Computed values

According to harmonic transition-state theory on RPBE//rev-vdW-DF2, the reaction Mo(CH2CHCH2)Cp(CO)2* → Mo(CH2CHCH)Cp(CO)2* + H* on Mo(110) precovered with 11.4 O per nm² (1.75 nm² cell) (remark: the layer rearranges into a higher form than its reference, and a lower one may exist; the layer has a lower arrangement that the search missed; may be too fast, as any rise to the separated fragments isn't counted; the reactant is unbound in this method, so this means little) has a log10 k_fwd (s⁻¹) at 200 °C of 10.1, a log10 k_fwd (s⁻¹) at 300 °C of 10.6 and a log10 k_fwd (s⁻¹) at 400 °C of 10.9.
At the harmonic transition-state theory on rev-vdW-DF2 level, the reaction SiH3Cl* → SiH2Cl* + H* on Si-terminated tetragonal WSi2(112) precovered with 14.5 Si per nm² (1.24 nm² cell) (remark: this method missed its lab check on clean surfaces' barriers; the surface itself rearranges; the layer rearranges into a lower form than its reference; an adsorbed state may be short-lived; the search may have missed a lower arrangement of the layer) shows a log10 k_fwd (s⁻¹) at 200 °C of 8.3, a log10 k_fwd (s⁻¹) at 300 °C of 8.8 and a log10 k_fwd (s⁻¹) at 400 °C of 9.2.
According to harmonic transition-state theory on optB88-vdW//rev-vdW-DF2, the reaction HCO* → CH* + O* on Rh(100) (remark: the same calculation in rev-vdW-DF2 missed its lab check on barriers) has a log10 k_fwd (s⁻¹) at 200 °C of 2.5, a log10 k_fwd (s⁻¹) at 300 °C of 4.3, a log10 k_fwd (s⁻¹) at 400 °C of 5.6 and a base-10 logarithm of the per-site reverse rate constant in s⁻¹ at 300 °C and unit coverages of 1.9.
At the harmonic transition-state theory on rev-vdW-DF2 level, the reaction HfCp(NH)Cl2* → HfCpNCl2* + H* on Hf/N-terminated HfN(100) (remark: this method missed its lab check on barriers; the barrier may be too low, as DFT didn't follow the whole path) shows a log10 k_fwd (s⁻¹) at 200 °C of -1.5, a log10 k_fwd (s⁻¹) at 300 °C of 1.1, a log10 k_fwd (s⁻¹) at 400 °C of 3.0 and a base-10 logarithm of the per-site reverse rate constant in s⁻¹ at 300 °C and unit coverages of 4.4.
According to harmonic transition-state theory on optB88-vdW//rev-vdW-DF2, the reaction Pt(PF3)2* → Pt(PF3)* + PF3* on Pt(111) (remark: the same calculation in rev-vdW-DF2 missed its lab check on barriers; the barrier may be far too high, as the top wasn't joined to the reactant; no saddle, as the path falls straight to the products) has a log10 k_fwd (s⁻¹) at 200 °C of 8.3, a log10 k_fwd (s⁻¹) at 300 °C of 8.9, a log10 k_fwd (s⁻¹) at 400 °C of 9.3 and a base-10 logarithm of the per-site reverse rate constant in s⁻¹ at 300 °C and unit coverages of 8.5.
According to harmonic transition-state theory on optB88-vdW//rev-vdW-DF2, the elementary step *SiH3N(C(CH3)(NCH(CH3)2))(CH(CH3)2) → *iPr-amd + *SiH3 on CoSi2(110) (Co/Si-terminated) (iPr-amd: N,N'-diisopropylacetamidinate) (remark: the same calculation in rev-vdW-DF2 missed its lab check on barriers; a lower, chelated state may have been missed; the path may rise further; it probably has a faster way to split; only an estimate, as no saddle converged) has a log10 k_fwd (s⁻¹) at 200 °C of 12.2, a log10 k_fwd (s⁻¹) at 300 °C of 12.2 and a log10 k_fwd (s⁻¹) at 400 °C of 12.2.
According to harmonic transition-state theory on rev-vdW-DF2, Ti(CH3)Cl3* + AlH2* → Ti(CH3)Cl2* + AlH2Cl* on Al3Ti(110) (Al termination) (remark: this method missed its lab check on barriers) has a log10 of the forward rate constant in s⁻¹ at 200 °C, per site at unit coverages of 8.8, a log10 of the forward rate constant in s⁻¹ at 300 °C, per site at unit coverages of 9.5, a log10 of the forward rate constant in s⁻¹ at 400 °C, per site at unit coverages of 10.0 and a base-10 logarithm of the per-site reverse rate constant in s⁻¹ at 300 °C and unit coverages of 10.0.
According to harmonic transition-state theory on RPBE//rev-vdW-DF2, the reaction Ru(chd)(CO)* → Ru(chd)* + CO* on Ru(10-15) (chd: 1,3-cyclohexadiene) (remark: an adsorbate's ring lies on the surface, and has nearly left its metal) has a log10 k_fwd (s⁻¹) at 200 °C of 13.0, a log10 k_fwd (s⁻¹) at 300 °C of 13.1 and a log10 k_fwd (s⁻¹) at 400 °C of 13.1.
At the harmonic transition-state theory on r2SCAN+rVV10//rev-vdW-DF2 level, the reaction Ti(N(CH3)2)3(Cp)* + H* → Ti(N(CH3)2)2(Cp)* + HN(CH3)2* on Si-terminated TiSi(210) (axes b < c < a) (remark: the same calculation in rev-vdW-DF2 missed its lab check on barriers; only an estimate, as no saddle converged; further bonds break past the saddle) shows a log10 of the forward rate constant in s⁻¹ at 200 °C, per site at unit coverages of -2.2, a log10 of the forward rate constant in s⁻¹ at 300 °C, per site at unit coverages of 0.4, a log10 of the forward rate constant in s⁻¹ at 400 °C, per site at unit coverages of 2.2 and a base-10 logarithm of the per-site reverse rate constant in s⁻¹ at 300 °C and unit coverages of -12.3.
At the harmonic transition-state theory on optB88-vdW//rev-vdW-DF2 level, the reaction SiBrI* → SiBr* + I* on Si-terminated ZrSi2(021) (axes c < a < b) (remark: the same calculation in rev-vdW-DF2 missed its lab check on barriers) shows a log10 k_fwd (s⁻¹) at 200 °C of 11.0, a log10 k_fwd (s⁻¹) at 300 °C of 11.2, a log10 k_fwd (s⁻¹) at 400 °C of 11.4 and a base-10 logarithm of the per-site reverse rate constant in s⁻¹ at 300 °C and unit coverages of 2.9.
At the harmonic transition-state theory on rev-vdW-DF2 level, Al(iPr-amd)(CH3)2(ads) → Al(CH3)2(ads) + iPr-amd(ads) on Ni2Al3(10-11) with Al termination (iPr-amd: N,N'-diisopropylacetamidinate) (remark: this method missed its lab check on barriers; the saddle has no imaginary mode on a rigid slab; the barrier may be far too high, as the path may not begin at the reactant's lowest pose; the saddle is mainly another motion than the bond's breaking) shows a log10 k_fwd (s⁻¹) at 200 °C of 7.4, a log10 k_fwd (s⁻¹) at 300 °C of 8.5, a log10 k_fwd (s⁻¹) at 400 °C of 9.3, a base-10 logarithm of the per-site reverse rate constant in s⁻¹ at 300 °C and unit coverages of 3.8 and a reactive sticking coefficient at 300 °C (log10) of 0.0.
According to harmonic transition-state theory on r2SCAN+rVV10//rev-vdW-DF2, hydrogen transfer to the surface (SiH3CH3* → SiH2CH3* + H*) on Si-terminated C54-TiSi2(111) with an initial Ti adatom density of 17.6 nm⁻² (1.36 nm² cell) (remark: the same calculation in rev-vdW-DF2 missed its lab check on clean surfaces' barriers; the program warned about an electronic state; an adsorbed state may be short-lived; it may split as it lands) has a log10 k_fwd (s⁻¹) at 200 °C of 12.9, a log10 k_fwd (s⁻¹) at 300 °C of 12.9 and a log10 k_fwd (s⁻¹) at 400 °C of 13.0.
At the harmonic transition-state theory on optB88-vdW//rev-vdW-DF2 level, the reaction Al(CH3CH(CH2)CH3)3I* → Al(CH3CH(CH2)CH3)2I* + CH3CH(CH2)CH3* on Al/Cu-terminated η2-CuAl(001) (axes b < c < a) (remark: the same calculation in rev-vdW-DF2 missed its lab check on barriers; no saddle was found on the path) shows a log10 k_fwd (s⁻¹) at 200 °C of 8.3, a log10 k_fwd (s⁻¹) at 300 °C of 9.4, a log10 k_fwd (s⁻¹) at 400 °C of 10.1 and a base-10 logarithm of the per-site reverse rate constant in s⁻¹ at 300 °C and unit coverages of 2.3.
According to harmonic transition-state theory on rev-vdW-DF2, bond cleavage in SiH(CH3)3* to yield Si(CH3)3* and H* on Ir(111) with an acetylacetonate adlayer of 3.1 ligands nm⁻² (1.61 nm² cell, acac: acetylacetonate) (remark: this method missed its lab check on clean surfaces' barriers; the layer has a lower arrangement that the search missed; the barrier may be too high, as the path starts above the reactants' lowest state; the layer rearranges into a higher form than its reference, and a lower one may exist; the search may have missed a lower arrangement of the layer; may be too fast, as any rise to the separated fragments isn't counted) has a log10 k_fwd (s⁻¹) at 200 °C of -1.5, a log10 k_fwd (s⁻¹) at 300 °C of 0.5, a log10 k_fwd (s⁻¹) at 400 °C of 1.8 and a log10 of the unblocked reaction probability per gas-surface encounter at 300 °C (no blocking by the layer) of -12.9.
According to harmonic transition-state theory on rev-vdW-DF2, the bond-breaking step that turns adsorbed CH3CHCH2 into adsorbed CH3CHCH plus hydrogen adatom on Al/Ru-terminated RuAl(110) (remark: this method missed its lab check on barriers) has a log10 k_fwd (s⁻¹) at 200 °C of 11.6, a log10 k_fwd (s⁻¹) at 300 °C of 11.9, a log10 k_fwd (s⁻¹) at 400 °C of 12.1, a base-10 logarithm of the per-site reverse rate constant in s⁻¹ at 300 °C and unit coverages of 9.0 and a reactive sticking coefficient at 300 °C (log10) of 0.0.
At the harmonic transition-state theory on rev-vdW-DF2 level, the reaction Sc(Me-amd)Cp2* → ScCp2* + Me-amd* on Al/Sc-terminated Al3Sc(111) precovered with 6.9 H per nm² (2.03 nm² cell, Me-amd: N,N'-dimethylacetamidinate) (remark: this method missed its lab check on clean surfaces' barriers; the search may have missed a lower arrangement of the layer; only an estimate, as no saddle converged; may be too fast, as any rise to the separated fragments isn't counted; further bonds break past the saddle) shows a log10 k_fwd (s⁻¹) at 200 °C of -0.5, a log10 k_fwd (s⁻¹) at 300 °C of 1.5 and a log10 k_fwd (s⁻¹) at 400 °C of 2.8.
According to harmonic transition-state theory on r2SCAN+rVV10//rev-vdW-DF2, the reaction Si3H8* → SiH3SiHSiH3* + H* on Si-terminated tetragonal MoSi2(112) precovered with 14.5 F per nm² (1.24 nm² cell) (remark: the same calculation in rev-vdW-DF2 missed its lab check on clean surfaces' barriers; the surface itself rearranges; the layer rearranges into a lower form than its reference; the layer has a lower arrangement that the search missed; counts from the reactant's rearranged layer; may include a further rebuilding of the surface) has a log10 k_fwd (s⁻¹) at 200 °C of -1.1, a log10 k_fwd (s⁻¹) at 300 °C of 1.2 and a log10 k_fwd (s⁻¹) at 400 °C of 2.8.
At the harmonic transition-state theory on rev-vdW-DF2 level, cleavage of AlHF* into AlH* + F* on a D0₂₃ ZrAl3(110) slab terminated by Al (remark: this method missed its lab check on barriers) shows a log10 k_fwd (s⁻¹) at 200 °C of 8.6, a log10 k_fwd (s⁻¹) at 300 °C of 9.4, a log10 k_fwd (s⁻¹) at 400 °C of 10.0 and a base-10 logarithm of the per-site reverse rate constant in s⁻¹ at 300 °C and unit coverages of 10.4.
According to harmonic transition-state theory on optB88-vdW//rev-vdW-DF2, the surface reaction TiCl4(ads) + SiCl3(ads) → TiCl3(ads) + SiCl4(ads) on Si/Ti-terminated Ti5Si3(0001) (remark: the same calculation in rev-vdW-DF2 missed its lab check on barriers; the program warned about an electronic state; a much lower path may exist; only an estimate, as no saddle converged; further bonds break past the saddle) has a log10 of the forward rate constant in s⁻¹ at 200 °C, per site at unit coverages of -5.0, a log10 of the forward rate constant in s⁻¹ at 300 °C, per site at unit coverages of -1.8, a log10 of the forward rate constant in s⁻¹ at 400 °C, per site at unit coverages of 0.5 and a base-10 logarithm of the per-site reverse rate constant in s⁻¹ at 300 °C and unit coverages of -0.6.
According to harmonic transition-state theory on rev-vdW-DF2, the reaction Si2Cl6* → 2 SiCl3* on Si-terminated NiSi2(111) precovered with 5.2 CO per nm² (1.15 nm² cell) (remark: this method missed its lab check on clean surfaces' barriers; only an estimate, as no saddle converged; may be too fast, as any rise to the separated fragments isn't counted) has a log10 k_fwd (s⁻¹) at 200 °C of 0.3, a log10 k_fwd (s⁻¹) at 300 °C of 2.4, a log10 k_fwd (s⁻¹) at 400 °C of 3.8 and a log10 of the unblocked reaction probability per gas-surface encounter at 300 °C (no blocking by the layer) of -9.7.
According to harmonic transition-state theory on r2SCAN+rVV10//rev-vdW-DF2, the reaction Al(CH3CH(CH2)CH3)3* → Al(CH3CH(CH2)CH3)2* + CH3CH(CH2)CH3* on Al/Ni-terminated NiAl(110) precovered with 6.1 Cl per nm² (1.64 nm² cell) (remark: the same calculation in rev-vdW-DF2 missed its lab check on clean surfaces' barriers; the layer rearranges into a higher form than its reference, and a lower one may exist; an adsorbed state may be short-lived; it may split as it lands; the saddle has no imaginary mode on a rigid slab; the search may have missed a lower arrangement of the layer; the saddle is mainly another motion than the bond's breaking; may be too fast, as any rise to the separated fragments isn't counted) has a log10 k_fwd (s⁻¹) at 200 °C of 8.7, a log10 k_fwd (s⁻¹) at 300 °C of 9.2 and a log10 k_fwd (s⁻¹) at 400 °C of 9.6.
At the harmonic transition-state theory on r2SCAN+rVV10//rev-vdW-DF2 level, the reaction Cu(Me-amd)* → Cu* + Me-amd* on Al/Cu-terminated θ-CuAl2(101) (Me-amd: N,N'-dimethylacetamidinate) (remark: the same calculation in rev-vdW-DF2 missed its lab check on barriers) shows a log10 k_fwd (s⁻¹) at 200 °C of 6.6, a log10 k_fwd (s⁻¹) at 300 °C of 7.6, a log10 k_fwd (s⁻¹) at 400 °C of 8.3, a base-10 logarithm of the per-site reverse rate constant in s⁻¹ at 300 °C and unit coverages of 10.4 and a reactive sticking coefficient at 300 °C (log10) of 0.0.
At the harmonic transition-state theory on RPBE//rev-vdW-DF2 level, the reaction (Cp)* → CHCHCHCHCH* on Si-terminated Mo5Si3(110) shows a log10 k_fwd (s⁻¹) at 200 °C of 4.8, a log10 k_fwd (s⁻¹) at 300 °C of 6.2, a log10 k_fwd (s⁻¹) at 400 °C of 7.3 and a log10(k_−1/s⁻¹), reverse step, T = 300 °C of 6.0.
At the harmonic transition-state theory on optB88-vdW//rev-vdW-DF2 level, the reaction Ni(dmap)2* → Ni(dmap)* + dmap* on Ni/Si-terminated NiSi(111) precovered with 3.9 I per nm² (1.54 nm² cell, dmap: 1-dimethylamino-2-propoxide) (remark: the same calculation in rev-vdW-DF2 missed its lab check on clean surfaces' barriers; may be too fast, as any rise to the separated fragments isn't counted) shows a log10 k_fwd (s⁻¹) at 200 °C of 8.8, a log10 k_fwd (s⁻¹) at 300 °C of 9.5 and a log10 k_fwd (s⁻¹) at 400 °C of 10.0.